Computed values

* intermetallic FeCo3 (Pmm2), -3% biaxial strain parallel to (010), zero out-of-plane strain: PBE (remark: doubtful) average DOS within approximately ±0.2 eV of the Fermi level 1.064 states/eV per atom, DOS spin polarization near EF -61.17 %
* intermetallic W3Mo5 (C2/m), shear strain of +2.25% between the [001] and [010] directions: PBEsol average DOS within approximately ±0.2 eV of the Fermi level 0.527 states/eV per atom, strain energy Es 3.659 meV per atom, shear stress 3.454 GPa